Within BEEF-vdW, a gallium-for-platinum substitution (Ga_{Pt}) (next to 1 Au and 11 Pt) in Pt8Au (I4/mmm) (1 out of 24) (remark: doubtful: it includes the strain energy of another functional's geometry) is found to have a ΔE_sub of -1.59 eV.
A platinum-for-silver substitution (Pt_{Ag}) (site 2 of 3) in Ag5Cu4 (C2/m) (1 out of 20) was studied in BEEF-vdW (remark: doubtful: it includes the strain energy of another functional's geometry), where its ΔE_sub equals -0.35 eV.
Within GGA-PBEsol, a cadmium-for-zinc substitution (Cd_{Zn}) (site 3 of 3) in Zn7Al (P-6m2) (1 out of 21) is found to have a ΔE_sub of 0.35 eV.
A niobium-for-tantalum substitution (Nb_{Ta}) (site 1 of 2) in Ta3AlB8 (P6/mmm) (1 out of 12) was studied in GGA-PBEsol, where its ΔE_sub equals -0.24 eV.
Cd substituting for Nb in L12 NbRu3 (Pm-3m) (1 in 8) was studied in HSE06 (remark: doubtful), where its ΔE_sub equals 3.50 eV.
Within AM05, Ir substituting for Cr in Cr3Si (Pm-3n) (1 in 24) (remark: doubtful: it includes the strain energy of another functional's geometry) is found to have a ΔE_sub of 0.63 eV.
Within optB88-vdW, an arsenic-for-bismuth substitution (As_{Bi}) in anti-K2NiF4-type Ca4Bi2O (1 out of 10) (remark: doubtful: it includes the strain energy of another functional's geometry) is found to have a ΔE_sub of -0.65 eV.
Within GGA-PBEsol, a silicon-for-germanium substitution (Si_{Ge}) in thortveitite-type indium germanate (C2/m) (1 out of 6) is found to have a ΔE_sub of -3.46 eV.
Cd substituting for In in Pd2ZnIn (P4/mmm) (1 in 8) was studied in HSE06, where its ΔE_sub equals 0.08 eV.
Ga substituting for Pb in Pb2Ti3O8 (P-1) (1 in 4) was studied in r²SCAN+rVV10, where its ΔE_sub equals 0.54 eV.
Within GGA-PBEsol, Se substituting for Cl in Tl2TiFCl4 (P4/mmm) (1 in 16) is found to have a ΔE_sub of 1.08 eV.
A titanium-for-vanadium substitution (Ti_{V}) in VMo3 (Fm-3m) (1 out of 8) was studied in HSE06, where its ΔE_sub equals 0.08 eV.